HSE06 on r²SCAN geometries gives an In atom (bonded to 5 O; 2.64 Å from the defect) at interstitial H (charge -1; as a hydroxyl; nearest metals In at 2.5 Å, In at 2.6 Å, In at 2.8 Å, Zn at 2.8 Å and Ga at 3.0 Å) in amorphous oxide with a metal composition of In:Ga:Zn = 1:1:2 (remark: such values missed their lab check, which had only other elements; a learned potential made the glass; metals trap two of the electrons, and in HSE06 such forms are almost never as stable as charge +1; includes a lasting rearrangement of the glass) a QCC C_Q for In-115 of -134 MHz.

PBEsol on rescaled r²SCAN geometries gives the substitutional-interstitial Ru-H pair (Ru on the Cu site) in cubic Cu (Fm-3m) (108-site supercell, pair separation 1.73 Å, 4 common host neighbors, H coordinated by 5 Cu) (remark: not checked against measurements) a binding energy (positive for attraction) of 0.294 eV.

B2GP-PLYP-D3(BJ)//ωB97X-D3(BJ) gives gaseous Sb(vinyl) (name: vinylantimony) (remark: the singlet is spin-contaminated, so the true gap is probably about twice this) a singlet–triplet electronic energy gap (ES − ET) of 0.29 eV.

a collision-limit estimate on PBE0-D3(BJ) predicts that the gas-phase reaction Hf(NMe2)3(OMe) → Hf(NMe2)2(OMe) + NMe2 (remark: not checked against measurements) has an upper limit of log10 k∞ (k∞ in s⁻¹) at 200 °C of -20.6, an upper limit of log10 k∞ (k∞ in s⁻¹) at 300 °C of -13.4 and an upper limit of log10 k∞ (k∞ in s⁻¹) at 400 °C of -8.5.

r²SCAN+rVV10 predicts that α-PbO2-type TiO2 with 1 Ba for Ti and 2 Ta for Ti in 16 formula units (lowest arrangement found, stress-free) (remark: this method missed its lab check; the rutile cell is partly reconstructed; the rutile cell can't hold a distortion that may lower it; the α-PbO2-type cell is partly reconstructed; these methods wrongly put other TiO2 phases below rutile; the α-PbO2-type cell's phonons weren't tested) has a total energy referenced to the rutile polymorph of -93.6 meV per formula unit.

r2SCAN predicts that cubic Ta (Im-3m) (remark: not checked against measurements) has a combined area of the spin-up and spin-down Fermi surfaces of 70.6 Å⁻², an average Fermi velocity of 6.94 ×10⁵ m/s and a DOS at EF of 1.22 states/(eV atom).

r2SCAN gives the (As_Si + H_i) complex in low quartz (SiO2) (net charge 0 e) (remark: such values missed their lab check) an O 1s binding energy shift relative to defect-free bulk in the initial-state approximation (single atom 3.7 Å from the defect centre) of 0.18 eV, an O 1s binding energy shift relative to defect-free bulk in the initial-state approximation (single atom 3.8 Å from the defect centre) of 0.08 eV, an O 1s binding energy shift relative to defect-free bulk in the initial-state approximation (single atom 4.2 Å from the defect centre) of 0.15 eV, an O 1s binding-energy shift from the defect-free crystal in the initial-state approximation (average of 2 atoms 4.3 Å from the defect center) of -0.24 eV and an O 1s binding energy shift relative to defect-free bulk in the initial-state approximation (single atom 4.4 Å from the defect centre) of 0.17 eV.

r²SCAN+rVV10 predicts that the band of the Si-H stretch of SiH bonded to three Si (one mode per cell) at the reacting site before the step Si-H* + Si(nPr)(OMe)3 → Si-Si(nPr)(OMe)2* + MeOH on Si(100)-(2×1):H with one H bonded to each Si of every dimer (cell area 1.2 nm²) has an average length of the stretching bonds of 1.493 angstrom and a Cartesian IFC between the bonded atoms in the bond direction of 16.1 eV/Å².

r²SCAN+rVV10 gives the reaction O(surface) + Cl2(g) → 2 Cl(surface) + 1/2 O2(g) on initially clean amorphous InGaZnO4 with 3.4 O atoms per nm² each replaced by 2 Cl (1.16 nm² surface cell) (remark: not checked against measurements; a rebuilt layer, which a real surface needn't reach; one patch of a glass that a learned potential made) a mean energy change of the reaction on going from zero to this coverage of -2.00 eV.

ωB97M-V//ωB97X-D3(BJ) gives the gas-phase dissociative ionization e⁻ + IrCl(CO)2 → Ir(CO)2⁺ + Cl + 2 e⁻ (remark: not checked against measurements; a ground state's spin is unsure) a 0 K thermochemical threshold energy of 12.26 eV.

ωB97M-V/SMD//B3LYP-D4 gives the aqueous cleavage of the Si-Si bond of SiH(OH)-SiH2 in the ring SiH(OH)(SiH2)4 (a cluster model of amorphous silicon) by water (extra explicit H2O: 3, medium: pure water, mechanism: direct with no adduct) (remark: this method missed its lab check) an electronic energy of the reactant complex relative to the isolated reactants of -37.9 kJ mol⁻¹, an electronic energy of the first transition state relative to the separated reactants (Si-O forms, Si-Si breaks and H transfer) of 34.1 kJ/mol, an electronic energy of intermediate IM (target bond cleaved, entering group bonded to the central atom) measured from the separated-reactant limit of 11.9 kJ mol⁻¹, an electronic energy change from the isolated reactants to transition state 2 (2 transfers of hydrogen) of 34.2 kJ mol⁻¹ and an E_elec(PC) rel. to isolated reactants of -134.8 kJ mol⁻¹.

PBEsol predicts that antipolar Pbca HfO2 co-doped with 12.5% Sc on the cation sublattice and 6.25% F on the anion sublattice (fully relaxed Hf28Sc4O60F4 supercell, one special quasi-random structure) (remark: not checked against measurements) has a shortest edge length of the pseudo-cubic unit cell of 4.991 angstrom, a middle pseudocubic lattice parameter of 5.058 angstrom and a max(apc, bpc, cpc) of 5.212 angstrom.

a collision-limit estimate on ωB97M-V//PBE0-D3(BJ) predicts that the gas-phase reaction [Zr(SiH3)4]2 → 2 Zr(SiH3)4 (remark: not checked against measurements; unsure, as CCSD(T) disagrees; a species has a lower, rearranged form) has an upper limit of log10 k∞ (k∞ in s⁻¹) at 200 °C of -20.6, an upper limit of log10 k∞ (k∞ in s⁻¹) at 300 °C of -12.7 and an upper limit of log10 k∞ (k∞ in s⁻¹) at 400 °C of -7.2.

PBE0-D3(BJ)//ωB97X-D3(BJ) gives the gas-phase protolysis Pt(CH3)2(cod) + HI → Pt(CH3)(cod)I + CH4 (cod: 1,5-cyclooctadiene) (remark: the same calculation in ωB97M-V missed its lab check on transition metals' reaction enthalpies) an enthalpy of reaction at 298 K of -157.9 kJ mol⁻¹.

PBEsol on HSE06 geometries gives a Si vacancy (charge -1; spin moment 1 μB; 4.5 Å into the Si0.75Ge0.25 from the interface; nearest its centre are Si at 2.0 Å, Ge at 2.0 Å and Si at 2.3 Å) in a stack of SiO2 on Si0.75Ge0.25(110) biaxially strained to the Si lattice constant (remark: atoms' shifts narrowly missed their lab check; one small model of the interface) a defect-induced initial-state Si 2p CLS of a single atom at 2.0 Å from the centre of the defect of 0.30 eV, a defect-induced initial-state Ge 2p CLS of a single atom at 2.0 Å from the centre of the defect of -0.12 eV, a defect-induced initial-state Si 2p CLS of a single atom at 2.3 Å from the centre of the defect of -0.96 eV, a defect-induced initial-state Si 2p CLS of a single atom at 2.4 Å from the centre of the defect of -0.19 eV, a defect-induced initial-state Ge 2p CLS of a single atom at 3.4 Å from the centre of the defect of -0.14 eV and a defect-induced initial-state Si 2p CLS of a single atom at 3.6 Å from the centre of the defect of 0.10 eV.

r2SCAN predicts that an In atom (bonded to 5 O and 1 H; to 5 O without the defect; 1.97 Å from the defect) at an O vacancy holding one H (charge +1; as H on metal; the missing O was bonded to 2 In and 2 Ga; nearest metals Ga at 2.1 Å, In at 2.2 Å, In at 2.2 Å, Ga at 2.4 Å and In at 3.5 Å) in amorphous In-Ga-Zn oxide (In:Ga:Zn = 3:2:1) (remark: such values missed their lab check, which had only other elements; a learned potential made the glass) has a QCC C_Q for In-115 of -211 MHz and an EFG asymmetry parameter η of 0.25.

scalar-relativistic ωB97M-V gives a free pair of neutral rhodium and iodine atoms (lowest state found, referenced to the free atoms) (remark: not checked against measurements) an interatomic potential energy U(r) at r = 0.8 Å of 661.9 eV, an interatomic potential energy U(r) at r = 0.9 Å of 417.5 eV, an interatomic potential energy U(r) at r = 1 Å of 269.3 eV, an interatomic potential energy U(r) at r = 1.1 Å of 173.7 eV, an interatomic potential energy U(r) at r = 1.2 Å of 111.4 eV and an interatomic potential energy U(r) at r = 1.3 Å of 71.71 eV.

harmonic transition-state theory on rev-vdW-DF2 predicts that the elementary step CH2CHCH* + O* → CHCHCH* + OH* on Co(0001) (remark: this method missed its lab check on barriers) has a log10 of the forward rate constant in s⁻¹ at 200 °C, per site at unit coverages of 2.6, a log10 of the forward rate constant in s⁻¹ at 300 °C, per site at unit coverages of 4.5, a log10 of the forward rate constant in s⁻¹ at 400 °C, per site at unit coverages of 5.8 and a log10 of the reverse rate constant in s⁻¹ at 300 °C, per site at unit coverages of 5.9.

ωB97X-D3(BJ) gives the gas-phase reaction MoOF4 + SiCl(OSiH3)3 → Mo(OSi(OSiH3)3)ClF4 (second reactant: a molecular model of a chloride; surface modeled: silica) an activation entropy at 298 K and 1 bar relative to the separated reactants on the singlet surface of -217.0 J/(mol K) and a ΔZPE‡ (singlet, relative to separated reactants) of 4.8 kJ mol⁻¹.

CCSD(T)-corrected RPA+rSE//r²SCAN+rVV10 gives NH3 adsorbed on β-Si3N4(0001) with 6.0 NH2 and 6.0 NH per nm² (coverage 0.67 per nm², intact) (remark: not checked against measurements) an E_ads (negative for stable adsorption) of -0.22 eV.

ωB97M-V//ωB97X-D3(BJ) predicts that the gas-phase ion-pair dissociation e⁻ + SiH3O → SiH3⁺ + O⁻ + e⁻ (parent molecule: siloxy radical) (remark: not checked against measurements) has a 0 K thermochemical threshold energy of 11.16 eV.

optB88-vdW//rev-vdW-DF2 predicts that Sc(CH3NC(CH3)NCH2)(Me-amd) adsorbed on Al/Sc-terminated Al3Sc(111) (Me-amd: N,N'-dimethylacetamidinate) (remark: the same calculation in rev-vdW-DF2 missed its lab check) has a formation energy ΔEf with respect to solid scandium and gaseous CH4, NH3 and H2 of 4.33 eV.

HSE06 on r²SCAN geometries gives an In atom (bonded to 5 O at 2.08 to 2.16 Å) in amorphous oxide with a metal composition of In:Ga:Zn = 1:3:2 (defect-free quenched configuration #4) (remark: such values missed their lab check, which had only other elements; a learned potential made the glass) a QCC C_Q for In-115 of 162 MHz.

r2SCAN gives rs-Al0.75Sc0.25N with 18.8% Zr and 6.25% charge-compensating vacancies on the cation sites (fully relaxed Al24Sc12Zr9N48 supercell, one special quasi-random structure) (remark: the same calculation in r2SCAN+rVV10 missed its lab check) a total energy relative to the wurtzite structure of 51.5 meV per formula unit.